Calculated properties

[B3LYP-D4/C-PCM with no outer waters] aqueous [Ag(C2H3O2)(H2O)2], distorted T-shaped, singlet, ligand bound by 1 carboxyl O; ligand, in any protonation state: acetate: highest harmonic frequency = 3843 cm-1
[B3LYP-D4/C-PCM with no outer waters] [GaF2(OH)(H2O)3] in water, octahedral coordination, spin singlet: highest harmonic frequency = 3827 cm-1
[B3LYP-D4/C-PCM with no outer waters] [In(C5H7O2)(H2O)4]²⁺ in aqueous solution, octahedral, singlet, ligand bound by 2 carbonyl O; ligand, in any protonation state: acetylacetonate (remark: a structure keeps a stray imaginary mode): highest harmonic frequency = 3799 cm-1
[B3LYP-D4/C-PCM with no outer waters] aqueous [NbO(C6H4O2)(OH)2(H2O)]⁻, distorted octahedral, singlet, ligand bound by 2 phenolic O; ligand, in any protonation state: catecholate: highest harmonic frequency = 3839 cm-1
[B3LYP-D4/C-PCM with no outer waters] [TaOF2(OH)3]²⁻(aq), octahedral coordination, spin singlet: highest harmonic frequency = 3819 cm-1
[B3LYP-D4/C-PCM with no outer waters] [W(OH)4(H2O)2] in water, distorted octahedral, triplet: highest harmonic frequency = 3812 cm-1
[B3LYP-D4/C-PCM with no outer waters] [Au(NH3)3(H2O)]3+ in water, square-planar geometry, singlet state: highest harmonic frequency = 3710 cm-1
[B3LYP-D4/C-PCM with no outer waters] aqueous-phase [PtCl5(H2O)]−, octahedral coordination, spin singlet: highest harmonic frequency = 3735 cm-1
[B3LYP-D4/C-PCM with no outer waters] aqueous [MoO2(C6H6O7)(OH)]⁻, distorted octahedral, singlet, ligand bound by 1 alcohol O and 2 carboxyl O, protonated at carboxyl O ×2; ligand, in any protonation state: citrate: highest harmonic frequency = 3771 cm-1
[B3LYP-D4/C-PCM with no outer waters] [ReO3(HO2)(H2O2)(H2O)] in water, distorted octahedral, singlet, ligand bound by 1 O and 1 OH, protonated at O ×2 and coordinated O; ligand, in any protonation state: peroxide: highest harmonic frequency = 3801 cm-1
[B3LYP-D4/C-PCM with no outer waters] aqueous [Ga(C3H3NS)(H2O)5]³⁺, octahedral, singlet, ligand bound by 1 ring N; ligand, in any protonation state: thiazole: highest harmonic frequency = 3784 cm-1
[B3LYP-D4/C-PCM with no outer waters] aqueous [Co(OH)4(H2O)2]⁻, octahedral, singlet: highest harmonic frequency = 3807 cm-1
[B3LYP-D4/C-PCM with no outer waters] [Co(NH3)3(OH)]⁺ dissolved in water, tetrahedral, quartet: highest harmonic frequency = 3804 cm-1
[B3LYP-D4/C-PCM with no outer waters] [Sb(NO3)(OH)2(H2O)2] in water, distorted square pyramidal, singlet, ligand bound by 1 O; ligand, in any protonation state: nitrate: highest harmonic frequency = 3844 cm-1
[B3LYP-D4/C-PCM with no outer waters] [Ti(H3SiO4)(OH)2(H2O)3]⁺ dissolved in water, distorted octahedral, singlet, ligand bound by 1 O, protonated at O ×3; ligand, in any protonation state: silicate: highest harmonic frequency = 3827 cm-1
[B3LYP-D4/C-PCM with no outer waters] [Cu(C2H4NO2)(OH)(H2O)2] in water, square pyramidal, doublet, ligand bound by 1 amine N and 1 carboxyl O; ligand, in any protonation state: glycinate: highest harmonic frequency = 3844 cm-1
[B3LYP-D4/C-PCM with no outer waters] aqueous [Ce(C2H3O2)2(H2O)6]⁺, capped square antiprismatic, doublet, ligand bound by 3 carboxyl O; ligand, in any protonation state: acetate: highest harmonic frequency = 3838 cm-1
[B3LYP-D4/C-PCM with no outer waters] [Ce(HO2)(H2O)7]3+ in water, distorted capped square antiprismatic, singlet, ligand bound by 1 O and 1 OH, protonated at coordinated O; ligand, in any protonation state: peroxide: highest harmonic frequency = 3823 cm-1
[B3LYP-D4/C-PCM with no outer waters] aqueous [Zn(C6H5O7)(OH)(H2O)]²⁻, distorted trigonal bipyramidal, singlet, ligand bound by 1 alcohol OH and 2 carboxyl O, protonated at coordinated alcohol O; ligand, in any protonation state: citrate: highest harmonic frequency = 3834 cm-1
[B3LYP-D4/C-PCM with no outer waters] aqueous [Fe(OH)3(H2O)]⁻, distorted tetrahedral, quintet: highest harmonic frequency = 3836 cm-1
[B3LYP-D4/C-PCM with no outer waters] aqueous [AsCl3], trigonal pyramidal, singlet: highest harmonic frequency = 369 cm-1
[B3LYP-D4/C-PCM with no outer waters] [Cu(C4H5O6)(H2O)5]⁺ dissolved in water, octahedral, doublet, ligand bound by 1 carboxyl O, protonated at alcohol O ×2 and carboxyl O; ligand, in any protonation state: L-tartrate: highest harmonic frequency = 3841 cm-1
[B3LYP-D4/C-PCM with no outer waters] [Sr(C4H4O6)(H2O)7] in water, capped square antiprismatic, singlet, ligand bound by 2 carboxyl O, protonated at alcohol O ×2; ligand, in any protonation state: L-tartrate: highest harmonic frequency = 3848 cm-1
[B3LYP-D4/C-PCM with no outer waters] aqueous-phase [FeF3(OH)(H2O)2]−, distorted octahedral, sextet: highest harmonic frequency = 3833 cm-1
[B3LYP-D4/C-PCM with no outer waters] [Si(C2H4NO2)(OH)3] in water, trigonal bipyramidal, singlet, ligand bound by 1 O on N and 1 carbonyl O, protonated at amide N; ligand, in any protonation state: acetohydroxamate: highest harmonic frequency = 3826 cm-1
[B3LYP-D4/C-PCM with no outer waters] aqueous [Si(C7H5O3)(OH)3], tetrahedral, singlet, ligand bound by 1 carboxyl O, protonated at phenolic O; ligand, in any protonation state: salicylate: highest harmonic frequency = 3809 cm-1
[B3LYP-D4/C-PCM with no outer waters] aqueous [TaO(OH)3(H2O)2], distorted octahedral, singlet: highest harmonic frequency = 3827 cm-1
[B3LYP-D4/C-PCM with no outer waters] [Pb(C3H4N2)(OH)(H2O)2]⁺ dissolved in water, seesaw, singlet, ligand bound by 1 ring N, protonated at ring N; ligand, in any protonation state: imidazole: highest harmonic frequency = 3833 cm-1
[B3LYP-D4/C-PCM with no outer waters] [MoO2(C6H4NO2)(OH)(H2O)] in water, distorted octahedral, singlet, ligand bound by 1 carboxyl O and 1 ring N; ligand, in any protonation state: picolinate: highest harmonic frequency = 3826 cm-1
[B3LYP-D4/C-PCM with no outer waters] aqueous [Cu(C3H6NO2)(H2O)], T-shaped, singlet, ligand bound by 1 amine N and 1 carboxyl O; ligand, in any protonation state: β-alaninate: highest harmonic frequency = 3820 cm-1
[B3LYP-D4/C-PCM with no outer waters] aqueous [In(H2PO4)2(H2O)4]⁺, octahedral, singlet, ligand bound by 2 phosphoryl O, protonated at phosphoryl O ×4; ligand, in any protonation state: phosphate: highest harmonic frequency = 3780 cm-1
[B3LYP-D4/C-PCM with no outer waters] hydrated C8H5O4⁻ ion in solution, singlet, protonated at carboxyl O; ligand, in any protonation state: phthalate: highest harmonic frequency = 3701 cm-1